Calculated properties

According to r2SCAN, Ca1 Ge2 Pd1 [Immm] has a minimum Ge–Ge interatomic distance of 2.41 Å, a nearest-neighbour Pd–Ge distance of 2.50 Å and a nearest-neighbour Ca–Ge distance of 3.02 Å.

At the r2SCAN+rVV10 level, Cl1 N2 Rb2 [C2/m] shows a minimum N–N interatomic distance of 1.17 Å, a nearest-neighbour Rb–N distance of 2.91 Å and a nearest-neighbour Rb–Cl distance of 3.25 Å.

At the r2SCAN level, Cr2Mn [I4/mmm] shows a minimum Cr–Cr interatomic distance of 2.61 Å and a nearest-neighbour Cr–Mn distance of 2.63 Å.

At the r2SCAN level, Bi2 F11 Zn1 [Ibam] shows a nearest-neighbour Zn–F distance of 1.95 Å and a nearest-neighbour Bi–F distance of 2.03 Å.

According to r2SCAN, Ag1 Ba5 Pd2 [I4/mcm] has a minimum Pd–Pd interatomic distance of 2.91 Å, a nearest-neighbour Ba–Pd distance of 3.35 Å and a nearest-neighbour Ba–Ag distance of 3.70 Å.

At the r2SCAN+rVV10 level, C20H26Cl6N6O4Pu [P-1] shows a nearest-neighbour H–O distance of 0.97 Å, a nearest-neighbour N–H distance of 1.03 Å, a nearest-neighbour H–C distance of 1.08 Å, a nearest-neighbour N–C distance of 1.34 Å, a nearest-neighbour Pu–O distance of 1.74 Å and a nearest-neighbour H–Cl distance of 2.01 Å.

According to r2SCAN, Fe1 La6 [Pnma] has a nearest-neighbour La–Fe distance of 2.71 Å.

At the r2SCAN level, Co3 P2 Y1 [Pmmn] shows a nearest-neighbour Co–P distance of 2.15 Å and a nearest-neighbour Y–P distance of 2.79 Å.

According to r2SCAN, BaSrGa4O8 [P-31m] has a nearest-neighbour Ga–O distance of 1.83 Å, a nearest-neighbour Sr–O distance of 2.52 Å and a nearest-neighbour Ba–O distance of 3.01 Å.

At the r2SCAN level, Li3Pb2US6 [C2/m] shows a nearest-neighbour Li–S distance of 2.53 Å, a nearest-neighbour U–S distance of 2.63 Å and a nearest-neighbour Pb–S distance of 2.94 Å.

According to r2SCAN, Cs2 F6 S1 [P-3m1] has a nearest-neighbour S–F distance of 1.87 Å and a nearest-neighbour Cs–F distance of 3.13 Å.

At the r2SCAN level, HoCu4Al8 [I4/mmm] shows a nearest-neighbour Cu–Al distance of 2.54 Å, a minimum Al–Al interatomic distance of 2.65 Å and a nearest-neighbour Ho–Al distance of 3.04 Å.